First-principles data

Compound & Symmetry & System & Functional & Remark & Lowest optical phonon at the zone centre (negative if imaginary) [cm⁻¹] \\
\hline
Co2BiCu2In & P3m1 & - & PET-OMat-S (machine-learned potential) & - & 83.73 \\
cristobalite-type germanium(IV) oxide & P4$_{1}$2$_{1}$2, tetragonal & - & hybrid DFT (HSE06) & - & 61.66 \\
Ag$_{2}$PdO$_{2}$ & Immm, orthorhombic & -1% equibiaxial strain in (010) & DFT (PBEsol) & - & 30.34 \\
Ti2Nb2Ge3 & R-3m & - & MACE-MPA-0 (machine-learned potential) & doubtful: it relaxed to a cell whose proportions differ from the given one's by over 8% & 103.9 \\
YIn$_{2}$BiTe$_{4}$ & P2/m, monoclinic & - & DFT (PBEsol) & - & 24.18 \\
CoNi$_{3}$Se$_{4}$ & P-43m, cubic & - & DFT (r2SCAN) & - & 87.40 \\
C$_{6}$H$_{6}$BrN & P2$_{1}$/m, monoclinic & at 6 GPa & PET-OMAD-S+D3(BJ) (machine-learned potential) & - & 46.21 \\
Sr$_{3}$HfFe$_{2}$O$_{9}$ & P4/mmm, tetragonal & - & SevenNet-l3i5 (machine-learned potential) & - & 62.93 \\